DD-r²SCANH run on Mg6Se2STe3 (P31m) finished: calculated band gap = 3.26 eV
HISS run on V5Ru2(100) slab (C2/m, no. 12), 4.6 Å thick layer finished: WF = 3.96 eV